| Crystal | Space group | System | Functional | Remark | Result |
|---|---|---|---|---|---|
| gas-phase dissociation YCl2(SMe) → YCl(SMe) + Cl | - | - | ωB97M-V//ωB97X-D3(BJ) | not checked against measurements | BDE at 0 K 5.44 eV |
| gas-phase dissociative attachment (e + SeO(OH)2 → OH + SeO(OH)⁻) | - | - | r2SCAN-D4//ωB97X-D3(BJ) | not checked against measurements | thermodynamic threshold energy at 0 K 1.47 eV |
| (100)-oriented Si0.5Ge0.5 with a 2×1 surface whose dimer atoms each carry one H | - | etch step (*Ge)2(*GeH)Si(OH) + H2O(g) + H2O(g) → (*Ge)(*GeH)Si(OH)2 + *GeH + H2O(g) (H2O breaking the Si-Ge back bond, with a second H2O as the proton's relay), cleavage of the 2.39 Å bond of the Si initially coordinated by O at 1.66 Å and Ge at 2.39, 2.39 and 2.46 Å, cell area 1.22 nm² | RPBE//r2SCAN+rVV10 | r2SCAN+rVV10 missed its lab check on barriers; one random arrangement of the alloy | activation barrier relative to the adsorbed reactants 1.69 eV; ΔETS vs. isolated reactants 1.39 eV; Ea,rev (from adsorbed products) 1.19 eV |
| the reaction CH3NH* → CH2NH* + H* on N-terminated ε-TaN(10-11) | - | - | harmonic transition-state theory on rev-vdW-DF2 | this method missed its lab check on barriers | log10 of the rate constant of the forward reaction in s⁻¹ at 200 °C 3.6; log10 of the rate constant of the forward reaction in s⁻¹ at 300 °C 5.2; log10 of the rate constant of the forward reaction in s⁻¹ at 400 °C 6.2; log10 of the reverse reaction rate per site in s⁻¹ at unit coverages and 300 °C -2.7 |
| alpha-Al2O3 | R-3c, rhombohedral | copper at the aluminum position (Cu_Al), charge -1, spin 1/2, about C1 symmetry, nucleus: O with 4 Al at 1.84 to 2.01 Å, 4.18 Å from the atom with the most spin | HSE06 hybrid DFT | - | isotropic ¹⁷O hyperfine constant A_iso -2.37 MHz; oxygen-17 anisotropic hyperfine constant b, defined by A∥ = a + 2b -0.67 MHz; ¹⁷O quadrupole coupling constant 2.33 MHz; EFG asymmetry parameter η 0.62; integrated spin magnetization in the atom's Voronoi volume 0.003 electrons; integrated p spin density inside the atomic PAW sphere 0.003 electrons |
| gas-phase reaction Zr(NEtMe)4 → Zr(NEtMe)3 + NEtMe | - | - | PBE0-D3(BJ) | - | interatomic distance from zirconium to the nitrogen atom of the leaving ligand in the reactant 2.067 Å; total WMBO to the leaving ligand 0.92; relaxed force constant of the breaking bond 260 N/m; Bader charge of the leaving ligand in the reactant -0.60 e; De to unrelaxed fragments 397 kJ mol⁻¹ |
| Cu solute at the Σ9(221)[1-10] STGB in bcc Mo | - | one solute per 0.89 nm² of GB, occupying the most loosely packed Mo site | r2SCAN meta-GGA | this method missed its lab check | E_seg vs. substitutional solute in bulk Mo (E_seg < 0: segregation favored) -0.24 eV |
| hexagonal CaPt5 | P6/mmm, hexagonal | - | DFT (PBEsol) | not checked against measurements | (ħω_p,a)² 21.9 eV²; squared Drude plasma frequency (ħω_p)² along c 33.0 eV² |
| layered hexagonal (held flat) AlN with Sr on 4.17% of the cation sites and Sn on 4.17% of the cation sites | - | stress-free, one quasi-random Al44Sr2Sn2N48 cell | HSE06 on r2SCAN+rVV10 geometries | not checked against measurements | valence band edge relative to the wurtzite VBM, with levels aligned at the anions 0.62 eV; CBM relative to wurtzite CBM (aligned at the anions) 0.13 eV |
| Ta | Im-3m | off-center H on Ta's site | RPBE | not checked against measurements | ΔEf relative to the most stable H site 2.60 eV |
| gaseous AlMe2(NiPr2) | - | name: (diisopropylamido)dimethylaluminium | ωB97M-V//ωB97X-D3(BJ) | the ion is at best metastable | excess-electron orbital weight outside the occupied free-atom shells (relaxed anion) 18 %; root-mean-square orbital radius r_rms of the excess electron (relaxed anion) 2.8 Å |
| the reaction Al(acac)* → Al* + acac* on Ni(111) | - | acac: acetylacetonate | rev-vdW-DF2 | this method puts whole depositions too far uphill | ΔrE for separately adsorbed species 1.46 eV |